Simulation summary

Task: estimate the DFT (r2SCAN) result for amorphous Al0.5In0.5O1.29N0.14 on GaN (remark: a learned potential made the glass).
Answer: electronic dielectric constant of the gate insulator 3.817